formula, symmetry, case, method, remark, result, measured
tetragonal ZnMg5Se6, "P4/mmm, no. 123", -, DFT (PBEsol), without LO-TO splitting, maximum zone-center phonon frequency (no LO-TO splitting) 273 cm⁻¹, -
rhombohedral BiSb, "R3m, no. 160", +1.5% [0001] uniaxial strain, DFT (LDA), -, softest optical mode frequency at q = 0 (negative if unstable) 89.26 cm⁻¹, -
fluorite-type Al2Pt, -, -, PET-OMAD-S (machine-learned potential), -, G_VRH 45.34 GPa; Young's modulus (Voigt–Reuss–Hill average) 122.2 GPa; elastic stiffness constant C11 181.5 GPa; elastic stiffness constant C12 108.9 GPa; elastic stiffness constant C44 52.62 GPa, -
high quartz (SiO2), -, "uniaxial [0001] strain of +1%, laterally clamped", DFT (PBE), -, "strain energy per atom 0.779 meV per atom; σ (uniaxial, tension positive) 1.911 GPa", -
MnCoAs4, P2/m, -2% biaxial strain in the (001) plane, DFT (PBEsol), -, lattice constant a 5.164 Å; unit-cell parameter b 2.810 Å; c-axis length 6.002 Å; density 7.886 g/cm^3; mean NN distance 2.334 Å; min. As–1NN distance 2.333 Å, -
orthorhombic TiSiO4, "Cmmm, no. 65", -, PET-OMat-S (machine-learned potential), -, G_VRH 143.3 GPa; Young's modulus (Voigt–Reuss–Hill average) 358.5 GPa, -
YPb2NbO6, Amm2, -, MACE-MPA-0 (machine-learned potential), -, E_form -2.39 eV/atom, -
rhombohedral Sc4Y3N7, "R-3m, no. 166", "R-3m-type order, 43% pairs of dissimilar atoms", DFT (r2SCAN), -, density 5.059 g/cm^3; mean NN distance 2.318 Å; lattice constant a 3.306 Å; c-axis length 56.66 Å, -
monoclinic GeSiN2O, "Cm, no. 8", +3% [010] uniaxial strain, PET-OMAD-S+D3(BJ) (machine-learned potential), -, mean atomic volume 12.7 Å3/atom, -
hexagonal InCsCl3, "P6_3/mmc, no. 194", -, DFT (PBE), -, E_form -1.33 eV/atom, -
1T-HfSe2, -, -0.5% (0001) biaxial strain, r2SCAN+rVV10, -, m_h* (harmonic average over directions) 0.266 m₀; strain energy per atom 0.649 meV per atom; mean in-plane stress (negative in compression) -0.765 GPa, -
PtFe, P4/mmm, on the lattice of MnFe, LDA (VWN), -, electronic density of states near the Fermi level (within about 0.2 eV) 1.190 states/eV per atom; ⟨v_F⟩ 5.148 10⁵ m/s; largest single-site spin moment (m_max) 0.000 μ_B, "unstrained PtFe (chemically ordered): ordered moment = 2.8 μB (for Fe, neutron diffraction)"
PbBr2, -, two-dimensional crystal, DFT (PBEsol), -, softest optical mode frequency at q = 0 (negative if unstable) 66.77 cm⁻¹, -
rutile TiO2, "P4_2/mnm, no. 136", -, PBEsol0, -, calculated energy gap 4.04 eV, "band gap = 3.1 eV (rutile, nominal reported gap)"
orthorhombic Bi2ZnBa2, "Ibam, no. 72", "+3% equibiaxial strain in (010), other strain components zero", DFT (PBE), doubtful: the gap is so narrow that the bands may be crossed or inverted, calculated energy gap 0.11 eV, -
orthorhombic SnO, "Pmn2_1, no. 31", -3% (010) biaxial strain, r2SCAN+rVV10, -, strain energy per atom 9.378 meV per atom; mean in-plane stress (negative in compression) -2.815 GPa, -